First-principles data

* TiNb2Mo6 (P-1): r2SCAN meta-GGA g(EF) 0.60 per eV per atom
* Nb4P2S21 (C2): r2SCAN+rVV10 energy above the hull (EAH) 0.0 meV/atom, cohesion energy 4.32 eV/atom, volumetric mass density 2.95 g/cm^3
* Sc3Mg2Zn2 intermetallic (C2/m): r2SCAN meta-GGA average QTAIM charge of Sc 1.10 e, average QTAIM charge of Mg 0.62 e, average QTAIM charge of Zn -2.27 e
* Ba3Sb2P (P-62m): r2SCAN+rVV10 DOS effective mass md* of the conduction band 0.58 mₑ, Nc at 300 K 1.1e+19 cm⁻³, energy separation between the two lowest conduction bands 0.23 eV, hole effective mass mp* 0.77 mₑ, valence band DOS mass 1.2 mₑ, effective valence band density of states (300 K) 3.4e+19 cm⁻³
* La3Al2Sn4 intermetallic (C2/m): r2SCAN meta-GGA average QTAIM charge of La 1.32 e, average QTAIM charge of Al 0.75 e, average QTAIM charge of Sn -1.36 e
* Cs2PtHg intermetallic (P-3m1): r2SCAN meta-GGA perceptual lightness L* 58, color coordinate a* 4, b* (CIELAB color) -2, C* (CIELAB color) 5
* K5NaF6 (potassium sodium fluoride) (C2/m): r2SCAN meta-GGA average Bader volume per K atom 19.1 Å³, average Bader volume per Na atom 9.1 Å³, average Bader volume per F atom 17.9 Å³
* PtAg4 intermetallic (C2/m): r2SCAN meta-GGA perceptual lightness L* 83, color coordinate a* 1, b* (CIELAB color) 8, C* (CIELAB color) 8
* Mg2TeS4 (Fdd2): r2SCAN meta-GGA first-neighbor distance r(Te–S) 2.50 Å, first-neighbor distance r(Mg–S) 2.55 Å
* Na2DyWO4(PO4) (Ibca): r2SCAN meta-GGA first-neighbor distance r(P–O) 1.53 Å, first-neighbor distance r(W–O) 1.77 Å, first-neighbor distance r(Dy–O) 2.27 Å, first-neighbor distance r(Na–O) 2.27 Å
* AgZnGa4 intermetallic (P2/c): r2SCAN meta-GGA average QTAIM charge of Ag -0.20 e, average QTAIM charge of Zn 0.07 e, average QTAIM charge of Ga 0.03 e
* Y2RuAuGa4 intermetallic (Amm2): r2SCAN meta-GGA formation energy from the elements -0.67 eV/atom
* ScVC2 (scandium vanadium carbide) (P63/mmc): r2SCAN meta-GGA resistivity–mean free path product along the worst axis 21.0 ×10⁻¹⁶ Ω m²
* CaFeLaO6Ta (Pc): r2SCAN+U me* 7.00 mₑ
* SrPt4In6 intermetallic (I-42m): r2SCAN meta-GGA free-carrier plasma frequency 2.46 eV, rms Fermi velocity ⟨v_F²⟩^(1/2) 3.47 ×10⁵ m/s, λ × ρ0 30.6 ×10⁻¹⁶ Ω m², smallest principal plasma frequency 2.37 eV, maximum plasma frequency 2.63 eV, best-axis ρλ 27.4 ×10⁻¹⁶ Ω m²
* BaZnPb intermetallic (P63/mmc): r2SCAN meta-GGA reflection dip wavelength λ_dip 520 nm, reflectivity at the dip 37 %